First-principles data

r²SCAN+D3(BJ) gives monoclinic Zr2PtS4Se2 in C2/m, No. 12 a density of 5.454 g/cm³, a mean distance to the nearest neighbour of 2.499 Å, a lattice constant a of 12.92 Å, a lattice constant b of 3.691 Å, a lattice constant c of 8.953 Å and a β of the conventional cell of 108.9 °.
DFT (r2SCAN) predicts that hexagonal Cs6AgAuO2 in P-6m2, No. 187 has a density of 4.820 g/cm³, a mean distance to the nearest neighbour of 3.044 Å, a lattice constant a of 7.962 Å, a lattice constant c of 7.117 Å, a mean distance from Au to its 12 nearest neighbours of 4.143 Å and a mean distance from Ag to its 12 nearest neighbours of 4.145 Å.
DFT (r2SCAN) gives tetragonal PtRhCuAl3 in I4/mmm, No. 139 a density of 9.046 g/cm³, a mean distance to the nearest neighbour of 2.582 Å, a lattice constant a of 4.270 Å, a lattice constant c of 17.82 Å, a mean distance from Rh to its 8 nearest neighbours of 2.610 Å and a mean distance from Pt to its 8 nearest neighbours of 2.610 Å.
DFT (r2SCAN) gives orthorhombic TiW in Cmm2, No. 35 a density of 11.85 g/cm³, a mean distance to the nearest neighbour of 2.706 Å, a lattice constant a of 3.164 Å, a lattice constant b of 4.554 Å, a lattice constant c of 13.53 Å and a mean distance from the Ti site to its first shell of neighbours of 2.932 Å.
DFT (r2SCAN) gives stannite-type Cu2MgSnS4 a density of 4.012 g/cm³, a mean distance to the nearest neighbour of 2.343 Å, a lattice constant a of 5.523 Å, a lattice constant c of 10.81 Å and a mean distance from the Mg site to its 4 nearest neighbours of 2.453 Å.
DFT (r2SCAN) gives Ba2CdO3 in Immm a density of 6.588 g/cm³, a mean distance to the nearest neighbour of 2.506 Å, a lattice constant a of 3.662 Å, a lattice constant b of 5.371 Å, a lattice constant c of 11.15 Å and a mean distance from the Ba site to its 6 nearest neighbours of 2.704 Å.
DFT (r2SCAN) predicts that monoclinic NaAlSe2S in Cm, No. 8 has a density of 3.353 g/cm³, a mean distance to the nearest neighbour of 2.429 Å, a lattice constant a of 8.408 Å, a lattice constant b of 8.327 Å, a lattice constant c of 3.807 Å and a β of the conventional cell of 116.9 °.
DFT (r2SCAN) predicts that AgZn2Al in Pmmn has a density of 7.174 g/cm³, a mean distance to the nearest neighbour of 2.690 Å, a lattice constant a of 4.811 Å, a lattice constant b of 5.410 Å, a lattice constant c of 4.724 Å and a mean distance from the Ag site to its 10 nearest neighbours of 2.779 Å.
DFT (PBEsol) predicts that SnTe in P42/mmc has a density of 5.770 g/cm³, a mean distance to the nearest neighbour of 2.974 Å, a lattice constant a of 4.022 Å, a lattice constant c of 8.763 Å and a mean distance from the Sn site to its 4 nearest neighbours of 2.974 Å. Experiment gives SnTe (β, cubic, Fm-3m) a density of 6.445 g/cm³.
DFT (PBEsol) gives triclinic Co3Pt6Ni2Pd in P-1, No. 2 a density of 16.25 g/cm³, a mean distance to the nearest neighbour of 2.610 Å, a lattice constant a of 5.301 Å, a lattice constant b of 5.370 Å, a lattice constant c of 5.920 Å and a mean distance from Ni to its 12 nearest neighbours of 2.653 Å.
DFT (r2SCAN) predicts that L12 CrPt3 in Pm-3m, No. 221 ((001) in-plane biaxial strain of -1.5%) has a density of 18.14 g/cm³, a mean distance to the nearest neighbour of 2.714 Å, a shortest distance from Cr to its first shell of neighbours of 2.714 Å, a longest distance from Cr to its first shell of neighbours of 2.757 Å and a strain normal to the (001) plane of 1.626 %.
DFT (r2SCAN) gives Li2ZnThTe4 in P2/m a density of 5.994 g/cm³, a mean distance to the nearest neighbour of 2.929 Å, a lattice constant a of 7.506 Å, a lattice constant b of 4.287 Å, a lattice constant c of 7.518 Å and a β of the conventional cell of 109.8 °.